First-principles data

We ran LAK ΔSCF on r²SCAN geometries on a Zn atom (with a share of the trapped electrons; neighbours O at 2.07, 2.09 and 2.11 Å; nearest metal Zn at 2.79 Å; 1.62 Å from the defect) at an O vacancy (charge 0; the missing O was bonded to 1 In and 3 Zn; nearest metals Zn at 1.6 Å, In at 1.7 Å, Zn at 1.8 Å, Zn at 2.8 Å and Zn at 3.3 Å) in InGaZnO₄ in the amorphous state (remark: not checked against measurements; a learned potential made the glass; includes a lasting rearrangement of the glass) and found that its Zn 2p core-level binding energy shift relative to the Zn average in the defect-free film is 0.28 eV.